First-principles data

Formula  Space group  System  Theory  Remark  Result
Ir3Co11  P-6m2  Au substituting for Ir (site 1 of 2), 16.7% Au  DFT-PBEsol  -  DOS near EF (about ±0.4 eV) 1.135 states/eV per atom; spin polarization near the Fermi level -27.79 %; net magnetic moment of the simulation cell (spin only) 35.41 μB; maximum spin magnetic moment on a single atom 1.689 μB
Hf3Ti2In3  P63/mcm, no. 193  (11-20) surface plane, 8.2 Å thick layer  hybrid DFT (HSE06)  -  workfunction 4.53 eV
Pb8Te  -  (001)-oriented film, roughly 10 Å in thickness, outermost Pb sites occupied by Sr  hybrid DFT (HSE06)  -  calculated band gap Eg 0.00 eV
ordered Sn0.625Ge0.375O  Pmm2, no. 25  atomically thin sheet, 2L  TM  doubtful  E_vac − E_VBM 4.46 eV
PdSO4  C2/c  Te substituting for S, 1 in 8  DFT-PBEsol  -  a 7.378 Å; b lattice parameter 6.470 Å; unit-cell parameter c 7.593 Å; mean dopant–neighbour distance over the 4 closest atoms 1.863 Å; ΔV_atom/V_atom 2.503 %
Ni8ZnHg5Ge2  Amm2, no. 38  -  PET-OMat-S (machine-learned potential)  -  highest zone-center phonon frequency of the computed cell 217.4 cm^-1
HfZr2Se2Te4  Cm  sheet, 2 layers  rVV10  -  cleavage energy Ecl 0.42 J m-2
ytterbium oxybromide (YbOBr)  P4/nmm, no. 129  atomically thin sheet, number of layers: 1  HSE06+D3(BJ)  -  cleavage energy Ecl 0.52 J m-2
OsO2Cl2  -  neutral osmium on the chlorine site (Os_Cl) in a sheet, supercell size: 20 atoms  r2SCAN+SOC  doubtful  workfunction 6.62 eV
Tl2Cu2SnSe4  Fmm2, no. 42  -  DFT (r2SCAN)  -  volume per atom 25.0 Å³ per atom
Hf4Sb2AsP  P-3m1, no. 164  neutral arsenic on the phosphorus site (As_P), 32-atom supercell, elemental reference states  PET-OMat-S (machine-learned potential)  -  energy of formation 0.77 eV
lanthanum tantalate (LaTaO4)  I41/a, no. 88  (001) surface plane, 11.5 Å thick layer  vdW-DF2  -  calculated band gap Eg 3.96 eV
Pd5CuIn4  P4/mmm  (110) surface, 9.1 Å film  DFT (r2SCAN)  -  E_surf 0.96 J m-2
Ga3AlB4N8  P3m1, no. 156  silicon replacing boron (Si_B) (site 2 of 4), 25% Si substitution  hybrid DFT (HSE06)  doubtful: the moment doesn't fit the electron count, so bands are partly filled on this k-mesh  calculated largest gap near EF 2.452 eV; calculated energy gap between occupied and unoccupied states 0.000 eV; net magnetic moment of the simulation cell (spin only) 0.667 μB; maximum spin magnetic moment on a single atom 0.074 μB
Ti4AlSiC2  P-6m2, no. 187  -  DFT-PBEsol  -  volume per atom 13.1 Å³ per atom
SnMoS2Se2  P1, no. 1  antimony replacing sulfur (Sb_S) (site 1 of 4), on 1 of 12 sublattice sites  r2SCAN+rVV10  -  mean dopant–neighbour distance over the 3 closest atoms 2.630 Å; ΔV_atom/V_atom 2.539 %
PtNi3  I4/mmm, no. 139  (100) surface plane, 5.4 Å thick layer  r2SCAN+rVV10  -  DOS near EF (about ±0.2 eV) 1.269 states/eV per atom; spin polarization near the Fermi level -78.67 %; maximum spin magnetic moment on a single atom 0.975 μB
Mg2GaGe  P21/m, no. 11  (010) surface plane, 7.9 Å thick layer  DFT-PBEsol  -  workfunction 4.19 eV
Sr4Ga3Ge  Pmm2, no. 25  lanthanum replacing strontium (La_Sr) (next to 5 Ga and 2 Ge), on 1 of 16 sublattice sites  r2SCAN+SOC  doubtful: it includes the strain energy of another functional's geometry  substitution energy -0.33 eV
BaAlSiF  P4/nmm, no. 129  (101) surface plane, 11.5 Å thick layer  DFT-PBEsol  -  workfunction 3.94 eV
La2AgCu3Al4  P-4m2, no. 115  neutral lanthanum on the copper site (La_Cu) (4-fold site), 30-atom supercell, elemental reference states  hybrid DFT (HSE06)  doubtful: it includes the strain energy of another functional's geometry  energy of formation 1.16 eV
ZrPd2Si2  Cmc21  neutral Pd-on-Si antisite (5-fold site), 30-atom cell  DFT-PBEsol  -  DOS near EF (about ±0.4 eV) 0.472 states/eV per atom
Nb2Pd  P4/nmm  V substituting for Nb (next to 13 Nb and 1 Pd), 1 in 16  DFT (r2SCAN)  -  a 3.290 Å; unit-cell parameter c 9.323 Å; mean dopant–neighbour distance over the 14 closest atoms 2.997 Å; ΔV_atom/V_atom -1.075 %
KNaGdTaO5  P4/nmm  (100) surface, 11.3 Å film  DFT-PBEsol  -  magnetization M 0.78 μB/atom
SrMg6In6  C2/m  neutral In-on-Mg antisite (site 2 of 2), 26-atom cell  HSE03  -  DOS near EF (about ±0.4 eV) 0.343 states/eV per atom
CsInBr3  Fm-3m, no. 225  (110) surface plane, 16.1 Å thick layer  HISS  -  calculated band gap Eg 2.08 eV
Ti2ZnAl3  Cmmm, no. 65  -  DFT (r2SCAN)  -  volume per atom 15.5 Å³ per atom
InGaAl2P4  Pmm2  neutral Al interstitial, 64-atom cell  DFT-PBEsol  -  calculated largest gap near EF 1.149 eV; calculated energy gap between occupied and unoccupied states 0.000 eV
Zr3Zn3N  Fd-3m, no. 227  aluminum replacing zinc (Al_Zn) (12-fold site), on 1 of 12 sublattice sites  PET-OMat-S (machine-learned potential)  -  substitution energy -0.40 eV
CoCu7  P21/m  (010) surface, 5.0 Å film  HSEsol  doubtful: the result may have an error that comes from the set-up or the analysis  maximum spin magnetic moment on a single atom 2.017 μB
Ag2Zn2TeO6  C2/m, no. 12  (010) surface plane, 9.2 Å thick layer  DFT (LDA)  doubtful: it includes the strain energy of another functional's geometry  E_surf 0.79 J m-2
BaSI  C2/m, no. 12  (010) surface plane, 6.4 Å thick layer  DFT-PBEsol  -  E_surf 0.24 J m-2